Computed values

PBEsol+SOC gives CaCoS$_2$O$_8$ (C2/m, #12) a net moment of 0.25 μB/atom. HSE12s gives intermetallic Sc$_2$CoAg (P4/mmm, #123) (remark: doubtful) a net moment of 0.27 μB/atom. r²SCAN predicts that Sc2TiInO (No. 123) (cell parameters taken from Sc2TiAlO) has a net moment of 0.24 μB/atom. rVV10 predicts that the nickel molybdenum oxide NiMoO$_3$ (R$\bar{3}$, #148) has a net moment of 0.21 μB/atom.